First-principles data

Q: What does LDA+U give for the (001) surface of FeNb2O6 (space group C2/m) (6.0 Å film)?
A: The highest spin moment of any atom is 3.672 μ_B.

Q: What does HSE06 give for zinc-blende manganese(II) selenide (space group #216)?
A: The highest spin moment of any atom is 4.561 μ_B.

Q: What does HSE06 give for Ti4Cu2O (space group #227)?
A: The highest spin moment of any atom is 0.455 μ_B.

Q: What does SCAN+rVV10 give for a Se atom occupying a Nb lattice site in palmierite-type Ba3Nb2O8 (on 1 of 4 sublattice sites)?
A: The highest spin moment of any atom is 0.214 μ_B.

Task: estimate the N12-SX result for Fe3S8 (space group R-3).
Answer: highest spin moment of any atom 0.465 μ_B

Task: estimate the AM05 result for SrFe2O6 (space group #162).
Answer: highest spin moment of any atom 2.152 μ_B

Q: What does r²SCAN+rVV10 give for the (11-20) face of BaFeO6I (space group #149) (5.2 Å thick film) (remark: not the ground state)?
A: The highest spin moment of any atom is 2.080 μ_B.

Q: What does PBEsol+U give for the (10-10) surface of Sn2NiF6 (space group P-3) (5.1 Å film)?
A: The highest spin moment of any atom is 1.827 μ_B.